DFT results

C occupying a lattice site of Si with additional H near the interface between a film of Si4O5N2 and its Si(001) substrate, d_int = 3.5 Å (in Si, from interface #1) by HSE06 (remark: one site in one model; not checked against measurements) → hydrogen binding energy at εF = ε_VBM(Si), taking interstitial H at a depth of 5.5 Å in Si as the reference (positive when binding is favourable) 0.89 eV, Eb (relative to H_i at 5.5 Å depth in Si, EF = EV + Eg/2 of Si, positive if bound) 1.22 eV, Eb (relative to H_i at 5.5 Å depth in Si, EF = EC of Si, positive if bound) 1.23 eV